First-principles data

Task: estimate the DFT (PBEsol) result for In₅P₄Sb in I4̄m2 (+2% uniaxial strain along [100], other dimensions held).
Answer: average distance from each atom to its closest neighbor 2.596 Å, minimum first-shell coordination distance d_min of Sb 2.772 Å and d_max from Sb to its first coordination shell 2.778 Å

Q: What does DFT (PBE) give for YNi₄Ge₂ in P4₂/mnm?
A: The average volume per atom is 14.2 Å³ per atom.

Q: What does PBE+D3(BJ) give for ScTaCl₈ in P2 (+2% biaxial strain in the (001) plane, other dimensions held)?
A: The softest optical mode frequency at q = 0 (negative if unstable) is 38.30 cm⁻¹ and the mean clamped-ion dielectric constant is 3.383.

Q: What does r2SCAN meta-GGA give for HfZr₃O₈ in P4̄m2 (+1.6% uniaxial strain along [110]) (remark: doubtful)?
A: The mh* (harmonic average over directions) is 1.480 m_0.

Task: estimate the rev-vdW-DF2 result for hcp Ru in P63/mmc (remark: doubtful).
Answer: mean magnitude of the group velocity on the Fermi surface 6.425 10⁵ m/s

Task: estimate the DFT (PBE) result for HfTaC2 in P2/m (+1.2% uniaxial strain along [100]).
Answer: d_max from Hf to its first coordination shell 2.326 Å and mean ε_trans -0.260 %

Task: estimate the DFT (PBE) result for SnWSe₄ in P3m1 (at 4 GPa).
Answer: theoretical VBM–CBM gap 0.00 eV

Q: What does DFT (PBE) give for Ti₂CuAl in P4/mmm?
A: The ħω_p,c is 3.094 eV, the ⟨ρλ⟩ (orientational average) is 9.106 10⁻¹⁶ Ω m², the ρ0λ within the basal plane is 7.272 10⁻¹⁶ Ω m² and the ρλ figure of merit for c-axis transport is 18.37 10⁻¹⁶ Ω m².

Q: What does DFT (PBEsol) give for CsAsBr₄ in Cmmm?
A: The ΔEf is -0.95 eV per atom.

Task: estimate the DFT (PBE) result for calcium nitride chloride in P3̄m1.
Answer: average volume per atom 19.6 Å³ per atom

Q: What does HSE06@PBE give for a 2D slab of Pb₂SSe?
A: The theoretical direct gap Eg,dir is 1.863 eV.

Q: What does MACE-MPA-0+D3(BJ) (machine-learned potential) give for zirconium diselenide in P3̄m1?
A: The arithmetic mean of the Voigt and Reuss shear moduli is 23.35 GPa, the Young's modulus (Voigt–Reuss–Hill average) is 55.67 GPa, the elastic stiffness coefficient c11 is 107.7 GPa, the elastic stiffness coefficient c12 is 13.81 GPa, the elastic stiffness coefficient c13 is 4.62 GPa and the elastic stiffness coefficient c33 is 40.97 GPa.

Q: What does PET-OMat-S (machine-learned potential) give for Ca₂CrNiO₆ in P4/mmm?
A: The arithmetic mean of the Voigt and Reuss shear moduli is 65.30 GPa, the Young's modulus (Voigt–Reuss–Hill average) is 167.5 GPa, the elastic stiffness coefficient c11 is 239.1 GPa, the elastic stiffness coefficient c12 is 64.51 GPa, the elastic stiffness coefficient c13 is 86.16 GPa and the elastic stiffness coefficient c33 is 202.7 GPa.

Task: estimate the LDA (VWN) result for RuCoNi₂Si₈ in Cmmm.
Answer: DOS within ~0.4 eV of EF 0.286 states/eV per atom

Q: What does DFT (PBE) give for PtNi₂GaAl₂ in Cmmm?
A: The Fermi-level density of states is 0.379 states/eV per atom.

Task: estimate the PBE+D3 result for Bi₄Se₃Te₃ in Pm (+1% biaxial strain in the (001) plane) (remark: doubtful: the k-points may have missed a band edge, or a crossing of bands).
Answer: mh* (harmonic average over directions) 0.981 m_0